Simulation summary

HSE06 with spin–orbit coupling run on calcium molybdate in I41/amd, no. 141, conduction electrons finished: highest power factor over relaxation time (300 K) = 4.4 ×10¹⁰ W/(m K² s), highest power factor over relaxation time (600 K) = 12 ×10¹⁰ W/(m K² s), highest power factor over relaxation time (900 K) = 19 ×10¹⁰ W/(m K² s)
r2SCAN+rVV10 run on Sn3Ba2S8 in C2/m, no. 12 finished: isochoric specific heat at 298 K = 0.338 J/(g K)
DFT-r2SCAN run on EuGe3 in P63/mmc, no. 194 (remark: without LO-TO splitting) finished: top optical phonon = 211 cm⁻¹
DFT-r2SCAN run on CuNd2RbS4 in Cmcm, no. 63 finished: percent change of axes for 1 percent of volume (a) = 0.30, percent change of axes for 1 percent of volume (b) = 0.38, percent change of axes for 1 percent of volume (c) = 0.31
DFT-r2SCAN run on Ba2HfTiN4 in P4mm finished: elastic constant (C11) = 180 GPa, elastic constant (C12) = 128 GPa, elastic constant (C13) = 72.6 GPa, elastic constant (C33) = 132 GPa, elastic constant (C44) = 36.6 GPa, elastic constant (C66) = 118 GPa
HSE06 with spin–orbit coupling run on ScAgBaS3 in P21/m, no. 11, hole carriers finished: Seebeck coefficient at 600 K (doping 1e+18 per cm³) = 599 μV/K, Seebeck coefficient at 600 K (doping 1e+19 per cm³) = 402 μV/K, Seebeck coefficient at 600 K (doping 1e+20 per cm³) = 212 μV/K, Seebeck coefficient at 600 K (doping 1e+21 per cm³) = 52 μV/K
DFT-r2SCAN run on AuEuP in P63/mmc, no. 194 finished: energy of formation = -1.07 eV per atom
DFT-r2SCAN run on copper oxyselenite in P21/c, no. 14 finished: mean on site force constant (Cu) = 207 N/m, mean on site force constant (Se) = 517 N/m, mean on site force constant (O) = 225 N/m